Task: estimate the r²SCAN+rVV10 result for Y2Ti2O5Te2 [I4/mmm] (at 600 K).
Answer: median mean free path of heat-carrying phonons 13 nm, median v_g of heat-carrying phonons 2.5 km/s and κ-weighted median phonon relaxation time 5.0 ps

Task: estimate the r²SCAN result for AlLaSe2 [Pm] (at 600 K).
Answer: median mean free path of heat-carrying phonons 14 nm, median v_g of heat-carrying phonons 2.3 km/s and κ-weighted median phonon relaxation time 5.8 ps

Task: estimate the r²SCAN result for PdNa2F4 [P2_1/c] (at 300 K).
Answer: median mean free path of heat-carrying phonons 15 nm, median v_g of heat-carrying phonons 2.1 km/s and κ-weighted median phonon relaxation time 6.4 ps

Q: What does r²SCAN+rVV10 give for NaKTe [Pnma] (at 300 K)?
A: The median mean free path of heat-carrying phonons is 20 nm, the median v_g of heat-carrying phonons is 1.7 km/s and the κ-weighted median phonon relaxation time is 11 ps.

Q: What does r²SCAN+U give for Ru2MnBa3O9 [P-3m1] (at 300 K)?
A: The median mean free path of heat-carrying phonons is 27 nm, the median v_g of heat-carrying phonons is 3.0 km/s and the κ-weighted median phonon relaxation time is 8.1 ps.

Q: What does r²SCAN give for GaMn [R-3m] (at 300 K)?
A: The median mean free path of heat-carrying phonons is 22 nm, the median v_g of heat-carrying phonons is 2.5 km/s and the κ-weighted median phonon relaxation time is 6.7 ps.

Task: estimate the r²SCAN+U result for farringtonite-type MgCo2P2O8 (at 600 K).
Answer: median mean free path of heat-carrying phonons 9.0 nm, median v_g of heat-carrying phonons 2.9 km/s and κ-weighted median phonon relaxation time 2.9 ps

Q: What does r²SCAN give for yttrium disulfide (YS2) [C2/m] (at 300 K)?
A: The median mean free path of heat-carrying phonons is 36 nm, the median v_g of heat-carrying phonons is 2.8 km/s and the κ-weighted median phonon relaxation time is 11 ps.